triclinic SnHfSiGeO7 [P1, #1] by HSE06 -> theoretical E_gap 4.14 eV
rhombohedral InGa2AlO6 [R-3, #148] by QSGW -> theoretical E_gap 5.94 eV
cubic ordered Cd0.75Zn0.25Se [P-43m, #215] by r2SCANh -> theoretical E_gap 1.75 eV
delafossite CuAlO2 [R-3m] by r2SCAN -> theoretical E_gap 2.25 eV